First-principles data

[HISS] In4GaAs5 [I-4]: mean electron mass = 0.04 m_e
[AM05] MgAg2TiS4 [I-4] (remark: doubtful): mean electron mass = 1.08 m_e
[HSE06+D3(BJ)] WMo4Se10 [Cm] (remark: doubtful): mean electron mass = 0.57 m_e
[rVV10] ThOHCl [R-3m], atomically thin sheet, thickness 1 layer: mean electron mass = 3.20 m_e
[rev-vdW-DF2] Sn5PbO8 [P-1] (remark: doubtful): mean electron mass = 0.97 m_e
[r2SCAN] Sr2Bi2O4BrCl [Pm]: mean electron mass = 0.88 m_e
[r2SCAN] CaIn2S4 [I422]: mean electron mass = 0.30 m_e
[r2SCAN] ScTaO4 [Cmmm] (remark: doubtful): mean electron mass = 0.86 m_e
[LDA] Mg2GeO4 [Pbam]: mean electron mass = 0.33 m_e
[HISS] KInO2 [P6_3/mmc]: mean electron mass = 0.34 m_e
[r2SCAN] Pb4SnTe5 [I4/mmm]: mean electron mass = 0.15 m_e
[r²SCAN+D3(BJ)] PbCdBr2I2 [C2/m] (remark: doubtful): mean electron mass = 0.38 m_e
[rev-vdW-DF2] Sn2SeSC2N2F2 [Pmn2_1]: mean electron mass = 1.12 m_e
[LDA] BeS [P-3m1]: mean electron mass = 0.51 m_e
[LDA+U] NiV2F12 [P-1], atomically thin sheet, layer count 2 (remark: doubtful): mean electron mass = 8.75 m_e
[TASK] Al2B4N5P [R3]: mean electron mass = 0.93 m_e
[PBEsol] Zn6Se4TeS [C222]: mean electron mass = 0.10 m_e
[r2SCAN] NaRhS2 [P-3m1]: mean electron mass = 0.40 m_e
[MS2] Ra4TeSH4 [Cmmm]: mean electron mass = 0.40 m_e
[TASK] Cu2ZnSnS4 [I-42m]: mean electron mass = 0.18 m_e
[rVV10] GaAlS3 [Cmc2_1]: mean electron mass = 0.47 m_e
[r2SCAN] Al2GeTe [I-42d] (remark: doubtful): mean electron mass = 0.33 m_e
[r²SCAN+rVV10] SrRuFeO6 [P312] (remark: doubtful: the gap is so narrow that the bands may be inverted): mean electron mass = 3.17 m_e
[r²SCAN+D4] BiInSb2Se6 [Cm], atomically thin sheet, thickness 1 layer: mean electron mass = 0.17 m_e
[r2SCAN] BaRa2Al3Si3H3 [R3]: mean electron mass = 0.31 m_e
[HSE06] Al3InPAsSb2 [Amm2]: mean electron mass = 0.20 m_e
[r2SCAN] GaAl5P3Sb3 [Pmm2]: mean electron mass = 0.34 m_e
[r²SCAN+D4] MgAl2Se4 [R-3m], atomically thin sheet, thickness 1 layer: mean electron mass = 0.19 m_e
[HSE12] InGa2As2Sb [I-4m2]: mean electron mass = 0.04 m_e
[MS2] Ge2SeTe [Pmc2_1]: mean electron mass = 0.24 m_e
[r²SCAN+rVV10] ScBiSb2Se6 [Cm]: mean electron mass = 0.34 m_e
[r2SCAN] Ag2SiSeTe2 [Cmc2_1]: mean electron mass = 0.13 m_e